First-principles data

With RPBE//r²SCAN+rVV10, we obtain for the ligand transfer F* + SiCl3(CH3) → Cl* + SiFCl2(CH3), which hands Cl to a top Hf atom (originally bonded to 5 F and 3 O) on fluorinated monoclinic HfO2(-111), with 18.3 F per nm² (1.31 nm² cell) (remark: not checked against measurements; the starting site has a lower form; the surface is metastable, as it has a lower form) an adsorption energy of the unreacted molecule (negative = exothermic) of 0.33 eV, a final-state energy before desorption, relative to the separated reactants of 1.26 eV and a net reaction energy including product desorption, relative to the separated reactants, for the lowest-energy surface form found of 0.11 eV. Calculations on C on Si's site next to a vacancy of Si in diamond cubic Si [Fd-3m] (in its lowest form at each charge) with HSE06 yield a trace of the relaxation volume tensor for q = -1, E_F at the VBM of -32.6 Å^3, a ΔV_rel (q = -1, E_F = E_C) of -29.8 Å^3, a (dE_f/dε_∥)_min over orientations, (001) biaxial strain, tension positive, q = -1, E_F = E_VBM of 199 meV/%, a largest (most positive) strain derivative of the formation energy among defect orientations, (001) biaxial tension, charge state -1, Fermi level at the valence band maximum of 354 meV/%, a rate of change of the formation energy with uniaxial-stress tensile strain along [110], q = -1, Fermi energy at the valence band edge, lowest value over orientations of 24 meV/% and a maximum strain derivative of the defect formation energy over orientations, uniaxial tension along [110], charge state -1, Fermi level at the VBM of 307 meV/%. With r²SCAN ΔSCF on r²SCAN+rVV10 geometries, we obtain for a C atom (bonded to 3 H and In, and to Mo of the surface) of intact adsorbed InMe3 on bare (110)-oriented molybdenum surface (adsorbate coverage of 0.89 per nm²) (remark: its lab check passed, but had no case like this; partly dissociated, with a bond stretched by over 18%; at best metastable, as a reacted form is lower) a C 1s core-level binding energy (CLBE, Fermi-level reference, aligned to one measured peak) of 283.14 eV. Calculations on the reaction GeH3* → GeH2* + H* (decomposition of an adsorbed fragment; the group's H moves to a surface Si atom that is three or more bonds from its site, and its Ge atom bonds to a surface Si atom that is two bonds from its site) at the two atoms of one dimer (Si-GeH3 and Ge-H) on otherwise adsorbate-free Si(001)-(2×1) (surface cell area 2.36 nm²) with RPBE//r²SCAN+rVV10 (remark: not checked against measurements; a bare dimer is flat rather than buckled in some state) yield a reaction energy to the product, at the best site found of -0.85 eV. Calculations on the aqueous conversion of [Ge(C6H4O2)(OH)2(H2O)] (trigonal bipyramidal, singlet, ligand bound by 2 phenolic O) to [Ge(C6H5O2)(OH)3] (tetrahedral, singlet, ligand bound by 1 phenolic O, protonated at phenolic O) (balanced by liquid water; ligand, in any protonation state: catecholate) with LC-ωPBE-D3(BJ)/SMD//B3LYP-D4 with no outer waters (remark: not checked against measurements) yield a ΔG° at 25 °C of 5.7 kJ mol⁻¹. Calculations on interstitial Os in Os2Al3 [I4/mmm] with PBEsol + defect scattering theory (remark: not checked against measurements; spin-orbit coupling would change it; another form has nearly the same energy) yield a direction-averaged residual resistivity per atomic percent in the dilute limit of 95.9 μΩ cm per at.%. Calculations on a C-for-Si substitution in α-quartz silicon(IV) oxide [No. 154] (M_tot = 1 μ_B at q = -1, M_tot = 0 μ_B at q = -2) with r²SCAN (remark: it has rearranged away from the named sites; one charge is never the lowest (negative U); the same atoms are lower as another defect; a lower electronic state was found; such values missed their lab check) yield a lattice relaxation energy in charge state -1, starting from the relaxed structure of charge state -2 of 2.05 eV, a Huang-Rhys parameter for charge state -1, from the relaxed geometry of charge state -2 of 62, an effective vibrational energy ħΩ of the charge -1 state along the -1/-2 configuration coordinate of 29 meV, a lattice relaxation energy in charge state -2, starting from the relaxed structure of charge state -1 of 1.73 eV, a Huang-Rhys parameter for charge state -2, from the relaxed geometry of charge state -1 of 44 and an effective vibrational energy ħΩ of the charge -2 state along the -1/-2 configuration coordinate of 34 meV. With optB88-vdW//rev-vdW-DF2, we obtain for the reaction cyclo[C(C(CH2)(CH3))CH(O)CHC(CH2)CHCH]* + O* → cyclo[C(C(CH2)2)CH(O)CHC(CH2)CHCH]* + OH* on Ru(0001) (remark: not checked against measurements) a reaction energy for separately adsorbed reactants and products of 0.10 eV. With r²SCAN+rVV10, we obtain for a pseudomorphic W overlayer on Ir(110) (remark: this method missed its lab check on wetting) a formation energy per atom of monolayer 1 relative to the unstrained bulk metal (negative = wetting) of -0.11 eV, a film growth energy per atom for monolayer 2, referenced to the relaxed bulk metal of 0.59 eV, a film growth energy per atom for monolayer 3, referenced to the relaxed bulk metal of 0.33 eV, a change in surface free energy from the first ML at 0 K, with the metal chemical potential set to the bulk metal of -0.17 J/m2, a binding energy per atom of the first monolayer relative to free atoms (positive = bound) of 8.46 eV and an energy change per atom on swapping the first monolayer with the substrate's outermost layer of -0.72 eV. Calculations on the gas-phase reaction Si(NMe2)3(OMe) → Si(NMe2)3 + OMe with a collision-limit estimate on ωB97M(2)//PBE0-D3(BJ) (remark: not checked against measurements) yield an upper bound on log10(k∞/s⁻¹) at 200 °C of -36.3, an upper bound on log10(k∞/s⁻¹) at 300 °C of -26.5 and an upper bound on log10(k∞/s⁻¹) at 400 °C of -19.7. Calculations on a surface Zr atom (bonded to 6 O, and to S of the adsorbate; 1.2 Å below the adsorbate-free surface's top heavy atom) beside reacted MeSH (split into CH3S (on Zr) and H (on O)) on surface-hydroxylated m-ZrO₂(1̄11) (4.5 OH_br/nm²) (adsorbate coverage of 0.75 per nm²) with PBEsol ΔSCF on r²SCAN+rVV10 geometries (remark: its lab check passed, but had no case like this; other products may be lower; less sure for a transition metal in a compound) yield a Zr 3d5/2 binding energy shift relative to the substrate peak of -0.07 eV. With a collision-limit estimate on ωB97M(2)//PBE0-D3(BJ) with Lindemann falloff, we obtain for the gas-phase reaction SiBr(CH3)3 → SiBr(CH3)2 + CH3 (remark: not checked against measurements) a lg(k_upper / s⁻¹) at 300 °C, 100 Pa of N₂ of -16.7. Calculations on an O atom (neighbours Ga at 1.82 Å (which has 4 O), Zn at 2.04 Å (5 O), In at 2.10 Å (5 O)) in InGaZnO₄ with an amorphous structure (quenched sample no. 5, free of defects, convolved with a 1 eV broadening function, energies calibrated on the observed peak of ZnO) with r²SCAN with half a core hole (remark: such values missed their lab check; a learned potential made the glass) yield an E_onset (O K-edge, σ = 0.25 Mb) of 531.79 eV, a centroid energy of the O K-edge absorption spectrum between 528 and 548 eV of 538.70 eV, an O K-edge XAS peak position (1st of 4 peaks) of 533.5 eV, an energy position of oxygen K-edge XANES peak 2 of 4 of 535.5 eV, an E_peak (O K-edge absorption, peak 3 of 4) of 538.6 eV and a location of the 4th of 4 maxima in the O K-edge absorption cross-section of 546.0 eV. Calculations on Si-terminated C49-TiSi₂(021) (unit cell with a < c < b) with an adsorbed layer of SiH₃ (1.36 nm² surface supercell) with rev-vdW-DF2 (remark: not checked against measurements) yield a mean reaction energy per adsorbate for forming the adlayer from SiH₄(g) and H₂(g), at 0.7 nm⁻² of -0.96 eV, a mean reaction energy per adsorbate for forming the adlayer from SiH₄(g) and H₂(g), at 3.7 nm⁻² of -0.72 eV, a mean reaction energy per adsorbate for forming the adlayer from SiH₄(g) and H₂(g), at 5.2 nm⁻² of -0.64 eV, a mean reaction energy per adsorbate for forming the adlayer from SiH₄(g) and H₂(g), at 8.8 nm⁻² of -0.21 eV and a mean reaction energy per adsorbate for forming the adlayer from SiH₄(g) and H₂(g), at 9.6 nm⁻² of -0.09 eV. With LAK on r²SCAN geometries, we obtain for an In atom (bonded to 4 O; to 5 O without the defect; 3.24 Å from the defect) at interstitial H (charge +1; as a hydroxyl; nearest metals In at 2.4 Å, Ga at 2.7 Å, In at 2.7 Å, In at 2.8 Å and In at 2.9 Å) in non-crystalline In-Ga oxide of metal composition In:Ga = 3:1 (remark: such values missed their lab check, which had only other elements; a learned potential made the glass; the sign means little, as η is near 1) a C_Q(¹¹⁵In) of -248 MHz. With scalar-relativistic Hartree-Fock, we obtain for an isolated pair of neutral N and Cs atoms (lowest electronic state found, relative to the separate atoms) (remark: not checked against measurements) an interaction energy ΔE_int at 1.1 Å of 46.54 eV, an interaction energy ΔE_int at 1.2 Å of 29.20 eV, an interaction energy ΔE_int at 1.3 Å of 18.66 eV, an interaction energy ΔE_int at 1.4 Å of 12.36 eV, an interaction energy ΔE_int at 1.5 Å of 8.650 eV and an interaction energy ΔE_int at 1.6 Å of 6.454 eV.